DFT results

Compound  Symmetry  System  Method  Remark  Result  experimental value
N4Sn3  No. 159  neutral tin-site vacancy (site 1 of 2), supercell of 28 atoms  GGA-PBEsol  -  calculated occupied-unoccupied gap 0.000 eV  -
GeNiPd  No. 31  -  GGA-PBEsol  -  unit-cell parameter a 3.918 Å; b 5.414 Å; c-axis lattice parameter 7.439 Å; calculated density 10.01 g/cm³; average nearest-neighbor distance ⟨d_NN⟩ 2.419 Å; min. internuclear distance 2.385 Å  GeNiPd (PbFCl type, P4/nmm): density 9.74 g/cm³ (X-ray density, X-ray diffraction)
Cd3Th(0001)  No. 194  4.9 Å thick  r²SCAN+SOC  doubtful  average DOS within approximately ±0.2 eV of the Fermi level 1.098 states/eV per atom  -
Al2CS  No. 160  -  PET-OMat-S (machine-learned potential)  -  single-crystal elastic constant C44 45.45 GPa  -
hexagonal InGaO3  P63/mmc  (10-10) surface, 8.6 Å film  GGA-PBEsol  -  E_vac − E_CBM 5.00 eV  -
rocksalt CdTe  No. 225  -  GGA-PBE  -  formation enthalpy -0.28 eV/atom  CdTe (ZnS type, F-43m): formation enthalpy -24.33 kcal/mol (298 K)
C4Cs4CuRh(11-20)  No. 164  5.6 Å thick  GGA-PBEsol  -  calculated direct gap E_g,dir 0.631 eV  -
S4SnTa  No. 164  neutral tin-site vacancy, relative to the pure elements, supercell of 24 atoms  r²SCAN+D3(BJ)  -  energy of formation 5.72 eV  -
BiPdSb(010)  No. 2  10.9 Å thick  PET-OMat-S (machine-learned potential)  -  specific surface energy 0.28 J/m^2  -
AlF4Tl  No. 140  neutral fluorine-site vacancy (2-fold site), supercell of 24 atoms  GGA-PBEsol  -  net μ_spin per cell 1 Bohr magnetons; largest single-site spin moment (m_max) 0.050 Bohr magnetons  -
low quartz (O2Si)  -  (0001) surface, 9.1 Å thick  GGA-PBEsol  -  average nearest-neighbor distance ⟨d_NN⟩ 1.592 Å; separation of the film's two opposite outermost atomic planes 8.155 Å; min. internuclear distance 1.520 Å  -
Si2TiZr  No. 31  aluminum incorporated on the silicon sublattice (next to 2 Si, 4 Ti and 3 Zr), substituted fraction x = 1/16  GGA-PBEsol  -  substitution energy 0.96 eV  -